How well do first-principles methods describe allabogdanite (Fe2P)?

### Density
| source | value | notes |
|---|---|---|
| PBE | 7.29 g/cm³ | calculated |
| r2SCAN | 7.12 g/cm³ | calculated |
| measured | 6.86 g/cm³ | allabogdanite |